DFT results

crystal, symmetry, method, rigidity modulus [GPa], E [GPa], Poisson ratio (ν), mass density [g/cm3], hydrostatic bulk modulus [GPa], elastic anisotropy index Aᵁ, lab value
C6H12FeN8O8, P-1, r²SCAN+rVV10, 10.9, 28.5, 0.31, 1.93, 17.0, 8.7, -
Se4V2Zr, Cm, DFT (r2SCAN), 42.0, 104, 0.23, 5.71, 64.7, 0.27, -
CoF6NiZn, P-31c, r²SCAN+U, 43.5, 116, 0.33, 4.90, 111, 0.54, -
Ga2PdSc3, P4/mmm, DFT (r2SCAN), 42.7, 112, 0.30, 5.72, 95.0, 1.1, -
Cs2Ge2S5, C2/c, r²SCAN+rVV10, 6.7, 17.5, 0.31, 3.39, 14.8, 0.59, -
AsAuO2, C2, r²SCAN+rVV10, 19.3, 50.3, 0.30, 7.34, 35.4, 2.3, -
Al4AuBa2Pd, Amm2, DFT (r2SCAN), 29.0, 73.7, 0.27, 5.68, 52.5, 0.83, -
Pd3Pt4V, C2/m, DFT (r2SCAN), 87.4, 233, 0.33, 16.2, 229, 0.75, -
Ru2Sb3P, Pm, DFT (r2SCAN), 93.2, 228, 0.22, 8.37, 135, 0.47, -
Fe3GaNb2, P63/mmc, DFT (r2SCAN), 86.7, 221, 0.28, 8.43, 164, 0.66, -
Al16Ni7Ti6, Fm-3m, DFT (r2SCAN), 103, 250, 0.21, 4.64, 144, 0.09, -
CdCoF6, R-3, r²SCAN+U, 20.4, 50.8, 0.25, 4.74, 31.8, 5.2, -
Ga4MgPt2Sc, Amm2, DFT (r2SCAN), 45.0, 120, 0.33, 9.05, 116, 1.1, -
Bi3SeTe2, P-3m1, r²SCAN+rVV10, 19.4, 48.9, 0.26, 8.01, 31.5, 1.9, -
Au6Ba2La, P6/mmm, DFT (r2SCAN), 16.1, 44.4, 0.38, 11, 54.3, 0.87, -
O3Ti2, Immm, r²SCAN+U, 81.3, 213, 0.31, 4.23, 183, 1.6, "O3Ti2 (R-3c): shear modulus = 94.5 GPa; O3Ti2 (hexagonal, R-3c): density = 4.6 g/cm³ (theoretical density); O3Ti2 (α-Al2O3 type, R-3c): Poisson's ratio = 0.302 (296 K, Hill average of single-crystal constants, ultrasonic pulse), bulk modulus = 206.44 GPa (296 K, isothermal, Hill average of single-crystal constants, ultrasonic pulse)"